First-principles data

r2SCAN run on orthorhombic MgCoSi (magnesium cobalt silicide) (space group Imma) finished: largest local moment = 0.88 μB, net magnetization = 0.24 T, abs(P(EF)) = 42 %, min(E_non-FM) − EFM = 13.5 meV per magnetic atom
r2SCAN run on monoclinic Mn4Co2GaSi (manganese cobalt gallium silicide) (space group C2) finished: net spin moment = 2.1 μB/atom